{"compound": "La2Ir3Hg", "space_group": "R-3m", "method": "PBEsol", "formation energy [eV per atom]": -0.48}
{"compound": "ZnInNO", "space_group": "Pmc21", "method": "HSE06", "remark": "doubtful: it includes the strain energy of another functional's geometry", "formation energy [eV per atom]": -0.71}